Computed values

r²SCAN+rVV10 run on α-cristobalite SiO2(101) with 4.9 single silanols per nm², reaction O-Ta(NMe2)4* + H → O-Ta(NMe2)3(NMeCH2)* + H2 (hydrogen abstraction by a radical; following O-H* + Ta(NMe2)5 → O-Ta(NMe2)4* + HNMe2; the grafted Ta is bonded to one O of the surface), 1.63 nm² cell (remark: not checked against measurements) finished: forward reaction barrier from the adsorbed state = 0.01 eV, transition-state energy relative to the separated reactants = -0.08 eV, reverse barrier from the adsorbed products = 0.77 eV, energetic span δE, max(E_j − E_i) with state j after state i, desorption included = 0.03 eV